Computed values

r2SCAN predicts that Au3GaBi2 (I4/mmm) (remark: without LO-TO splitting) has a top optical phonon of 191 cm⁻¹. rigid-ion Morse (force field) predicts that MgSc2GeO6 (P-3m1, trigonal) (remark: without LO-TO splitting) has a top optical phonon of 925 cm⁻¹. PET-MAD-S 1.6+D3(BJ) (machine-learned potential) predicts that half-Heusler ScRhTe (+0.75% (001) biaxial strain) (remark: without LO-TO splitting) has a top optical phonon of 227 cm⁻¹. PBEsol predicts that Sn5S2Se2Te (R3m, rhombohedral) (lattice fixed to that of Pb5S2Se2Te) (remark: without LO-TO splitting) has a top optical phonon of 201 cm⁻¹. r2SCAN+rVV10 predicts that VMoS2Se2 (P-6m2) (remark: without LO-TO splitting) has a top optical phonon of 427 cm⁻¹. r2SCAN gives Cs3VO2S2 (Imm2) (remark: doubtful: it relaxed to a cell whose proportions differ from the given one's by over 8%; without LO-TO splitting) a top optical phonon of 883 cm⁻¹. HSE06 gives the cesium gold calcium telluride CsAuCaTe2 (Cmme, orthorhombic) (remark: without LO-TO splitting) a top optical phonon of 227 cm⁻¹. HSE06 gives AgSn2 intermetallic (Fm-3m, cubic) ((111) in-plane biaxial strain of +1.6%, no out-of-plane cell relaxation) (remark: without LO-TO splitting) a top optical phonon of 110 cm⁻¹. PET-OMat-S (machine-learned potential) predicts that In4NSb3 (Pmm2, orthorhombic) (remark: without LO-TO splitting) has a top optical phonon of 442 cm⁻¹. PBEsol predicts that Sr2Cu (I4/mcm) (remark: without LO-TO splitting) has a top optical phonon of 128 cm⁻¹. r2SCAN gives LaCoPoO6 (P312, trigonal) ((0001) in-plane biaxial strain of +4.5%, no out-of-plane cell relaxation) (remark: without LO-TO splitting) a top optical phonon of 601 cm⁻¹. MACE-MPA-0+D3(BJ) (machine-learned potential) predicts that HfZr2S2Se4 (P3m1, trigonal) (pressure: 3 GPa) (remark: without LO-TO splitting) has a top optical phonon of 326 cm⁻¹. PBEsol predicts that Ca2AlNO2 (Cmc2_1, orthorhombic) (remark: without LO-TO splitting) has a top optical phonon of 792 cm⁻¹. HSE06 gives CdZn4Se2Te3 (R3m, rhombohedral) (remark: without LO-TO splitting) a top optical phonon of 223 cm⁻¹. r2SCAN predicts that ScInAl2N4 (P2/m) (at 6 GPa) (remark: without LO-TO splitting) has a top optical phonon of 702 cm⁻¹. PET-MAD-S 1.6 (machine-learned potential) gives InGa3AlAs2Sb3 (Cm) (at 1.5 GPa) (remark: without LO-TO splitting) a top optical phonon of 338 cm⁻¹.